First-principles data

| formula | symmetry | functional | energy of the cheapest swap of two unlike atoms [eV] |
|---|---|---|---|
| AgCuCdSiS4 | I-4 | r2SCAN | 0.16 |